{"formula": "octafluorocyclobutane adsorbed on α-quartz SiO2(0001) with 9.7 geminal silanols per nm²", "case": "molecularly adsorbed at 0.70 per nm²", "xc": "r2SCAN+rVV10", "deformation energy of the surface [eV]": 0.00, "deformation energy of the adsorbate [eV]": 0.00, "interaction energy of the deformed adsorbate and surface [eV]": -0.37, "nonlocal dispersion term of the adsorption energy [eV]": -0.26}
{"formula": "electron-induced dipolar dissociation of gaseous VO(OH)3 into VO(OH)2⁺ and OH⁻", "xc": "B2GP-PLYP-D3(BJ)//ωB97X-D3(BJ)", "remark": "not checked against measurements", "thermochemical threshold energy at 0 K [eV]": 10.92}
{"formula": "amorphous In-Ga-Zn-O (In:Ga:Zn = 2:3:1)", "case": "Ga atom (neighbours O at 1.84, 2.00, 2.03 and 2.10 Å; H at 1.61 Å; nearest metal In at 3.08 Å; 1.61 Å from the defect) at an O vacancy holding one H (charge +1; as H on metal; the missing O was bonded to 1 In and 2 Ga; nearest metals Ga at 1.8 Å, In at 2.2 Å, Ga at 2.9 Å, Ga at 3.4 Å and Ga at 3.6 Å)", "xc": "HSE06 ΔSCF on r2SCAN geometries", "remark": "not checked against measurements; a learned potential made the glass; includes a lasting rearrangement of the glass; without the cell's charged background, about 0.2 eV higher per unit of positive charge", "core-level Ga 2p binding-energy shift (relative to its element's mean in the defect-free film) [eV]": 0.26}
{"formula": "second intermediate in the aqueous cleavage of the Si-H bond of Si(OH)2F-H by F⁻", "case": "3 further explicit waters, etchant at 1 mol/L, associative path; at this point: with the bond broken and a new group on the center", "xc": "B3LYP-D4/C-PCM", "Si-H distance (bond to the leaving group) [Å]": 4.405}
{"formula": "reactant complex of the gas-phase ligand exchange Ti(N(CH3)2)4 + AlCl3 → Ti(N(CH3)2)3Cl + Al(N(CH3)2)Cl2", "case": "total electron spin 0", "xc": "r2SCAN-D4//ωB97X-D3(BJ)", "remark": "not checked against measurements", "enthalpy at 298 K relative to the separated reactants [kJ/mol]": -181.5}
{"formula": "polar Pca2₁ phase of HfO2 with 6.25 cat.% Al and compensating vacancies on 1.56% of O sites", "case": "(001) film, in-plane biaxial strain -1%, a single quasi-random Hf30Al2O63 configuration", "xc": "r2SCAN+rVV10", "mean Bader charge of Al [e]": 2.60, "mean Bader charge of Hf [e]": 2.73, "mean Bader charge of O [e]": -1.38}
{"formula": "atomic Br adsorbed on Mo/N-terminated β-Mo2N(001)", "xc": "detailed balance with unit sticking on optB88-vdW//rev-vdW-DF2", "remark": "the same calculation in rev-vdW-DF2 missed its lab check on binding energies", "log10 of the desorption rate constant in s⁻¹ (200 °C)": -28.0, "log10 of the desorption rate constant in s⁻¹ (300 °C)": -20.7, "log10 of the desorption rate constant in s⁻¹ (400 °C)": -15.6}
{"formula": "zinc blende CSi", "case": "La_C, defect charge +3, La in a relaxed off-site position, scattering by free carriers excluded, 1e20 defects per cm³, at 300 K within the RTA", "xc": "r2SCAN + T-matrix and Boltzmann transport", "remark": "this method missed its lab check on dopants that give free carriers; the defect's scattering is probably a little low; may not be converged in the phonon mesh", "phonon frequency (below which 50% of the heat is carried) [THz]": 1.9, "phonon mean free path (below which 50% of the heat is carried) [nm]": 1800}